Computed values

orthorhombic Ni$_3$Zn$_3$Ga$_2$ (space group Pmmm) by hybrid DFT (HSE06) → Debye temperature from elastic wave velocities 342.0 K
tetragonal Mn$_2$Au$_3$Al (space group P4mm) by optB88-vdW → density of states within about 0.2 eV of the Fermi energy 0.606 states/eV per atom, near-E$_F$ spin polarization -51.25 %, maximum atom-resolved spin moment 3.898 μB
tetragonal SnGeSe$_4$ (space group P$\bar{4}$2c) by DFT (r2SCAN) (remark: without LO-TO splitting) → top zone-centre optical mode 306 cm-1
Ca2Pd4As3Sb (space group P-4m2), on the lattice of Ba2Pd4As3Sb by N12 → density of states within about 0.2 eV of the Fermi energy 0.515 states/eV per atom
Mn2SnPb3 (space group Fmm2), -1.2% biaxial strain in the (001) plane by rev-vdW-DF2 → density of states within about 0.2 eV of the Fermi energy 0.684 states/eV per atom, near-E$_F$ spin polarization -12.01 %, maximum atom-resolved spin moment 2.781 μB
tetragonal Mn$_2$CrSe$_4$ (space group P$\bar{4}$2m) by rev-vdW-DF2 (remark: doubtful: the run may have ended in a false, metastable or unconverged electronic or spin state) → formation enthalpy -0.25 eV per atom
tetragonal TaRhCoHg (space group I$\bar{4}$m2) by rSCAN → computed bandgap energy 0.00 eV
monoclinic PbGe$_2$Cl$_6$ (space group C2/m), -1% [100] uniaxial strain by r2SCAN+rVV10 → computed bandgap energy 3.08 eV
triclinic C$_4$H$_{24}$Cl$_2$N$_8$NiO$_8$Te$_4$ (space group P$\bar{1}$) by rVV10 → density 2.823 g/cc, average nearest-neighbor distance ⟨d$_{NN}$⟩ 1.336 Å, a-axis length 7.805 Å, b 8.865 Å, lattice constant c 9.156 Å, mean Te-site bond distance (CN = 2) 1.971 Å
C10H20MgO12 (space group P-1) by optB88-vdW (remark: doubtful) → harmonic mean of the directional hole effective masses 4.465 m_e
monoclinic In$_3$Al$_3$S$_2$Te$_4$ (space group Cm) by r2SCAN+D3(BJ) (remark: doubtful) → harmonic mean of the directional hole effective masses 0.689 m_e
tetragonal Fe$_4$CuPd$_2$Ni (space group P4/mmm) by EAM (force field) (remark: without LO-TO splitting) → top zone-centre optical mode 253 cm-1
Mn3AlB4 (space group Pmmm), -1% biaxial strain in the (001) plane by r2SCAN+rVV10 → net magnetization 0.81 μB/atom
tetragonal CaSn$_2$Zn$_3$O$_6$ (space group P4mm) by rev-vdW-DF2 → formation enthalpy -1.53 eV per atom
K2CdTiO4 (space group I-4), +2.25% shear strain between [001] and [110] by r2SCAN+D3(BJ)-ATM → strain energy E$_s$ 0.564 meV per atom, shearing stress 0.474 GPa
trigonal SiC (silicon carbide) (space group P3m1), +2% [1$\bar{1}$00] uniaxial strain by PBEsol+D3(BJ) → computed bandgap energy 1.48 eV [experiment: unstrained SiC (phase not stated): band gap 3.0 eV (298 K)]